{"compound": "ordered Mg0.5Zn0.5O", "space_group": "R3m", "system": "uniaxial strain ∥ [11-20]: +2.4%", "method": "PBE", "strain energy per atom [meV per atom]": 2.474, "longitudinal stress in uniaxial tension (+) or compression (−) [GPa]": 2.709}